Simulation summary

At the r2SCAN with HSE06 band edges level, substitutional chlorine on the oxygen site (Cl_{O}) in orthorhombic AgI3O8 (Pnc2) (4c site (0.08, 0.25, 0.41)) shows a (−/+) CTL above the VBM of 1.94 eV and a (−/+) CTL below the CBM of 1.79 eV.

According to HSE06, substitutional iodine on the tellurium site (I_{Te}) in cubic Nb3Sb2Te5 (I-43m) (on the 12d position, fractional coordinates 0.25, 0.5, 0) has a (0/+) CTL above the VBM of 1.25 eV and a (0/+) CTL below the CBM of 0.00 eV.